Simulation summary

We ran LAK ΔSCF on r²SCAN geometries on the O atom (of those within 4 Å) whose 1s level changes most at an O vacancy holding one H (charge +1) in amorphous In-Ga-Zn oxide (In:Ga:Zn = 2:1:2) (remark: not checked against measurements; a learned potential made the glass; some sites include a lasting rearrangement of the glass) and found that its O 1s XPS BE shift variability between sites (1 SD, n = 21) is 0.35 eV.